First-principles data

HgTl2F2 [I4/mmm] by HSE06 -> calculated widest gap near the Fermi level 1.464 eV, calculated gap between filled and empty levels 1.464 eV
monoclinic HfTeSe4 [C2/m, monoclinic] by HSE03+SOC (remark: doubtful) -> mean electron mass 0.15 electron masses
Ag2SiAs2 [I-42d] by sX-LDA -> calculated smallest direct gap 0.521 eV
hexagonal In3Au2PtY3 (10-10) [P-62m, hexagonal], 19.9 Å thick by LDA (remark: doubtful: it includes the strain energy of another functional's geometry) -> surface energy 1.61 J/m²
Zr2CuAs4 [P-4m2], neutral As-on-Zr antisite, 28-atom cell by optB88-vdW -> density of states within about 0.4 eV of the Fermi level 0.280 states/eV per atom
tetragonal SnPb4S5 (110) [I4/m, tetragonal], 19.7 Å thick by r²SCAN+rVV10 -> surface energy 0.44 J/m²
monoclinic La4As3Se [P2/c, monoclinic], neutral lanthanum monovacancy (next to 4 As and 2 Se), 32-atom supercell, referenced to the pure elements by r²SCAN+SOC (remark: doubtful: it includes the strain energy of another functional's geometry) -> defect formation energy 4.57 eV
TiNbMo6 [Amm2], neutral Ti-on-Mo antisite (site 1 of 4), 32-atom cell, from the pure elements by HSE06 (remark: doubtful: it includes the strain energy of another functional's geometry) -> defect formation energy 0.21 eV
tetragonal Au4MgBa2Si3 [P-4m2, tetragonal], neutral magnesium on the silicon site (4-fold site), cell size N_atoms = 40 by HISS -> density of states within about 0.4 eV of the Fermi level 0.342 states/eV per atom
triclinic CdLi2SiSeS2Te [P1, triclinic] by HSE06 (remark: doubtful: it includes the strain energy of another functional's geometry) -> energy of mixing from Li2CdSiSe3Te and Li2CdSiS3Te in the Cm structure -2.334 meV/atom
monoclinic As2Se3 [P21/c], Bi substituting for Se (site 2 of 3), 1 in 24 by r²SCAN+D3(BJ) -> net spin moment of the cell 1 μB, largest spin moment on one atom 0.329 μB
tetragonal WZr2Ge2 (100) [P4/mbm, tetragonal], 6.8 Å thick by r²SCAN+SOC -> work function 3.95 eV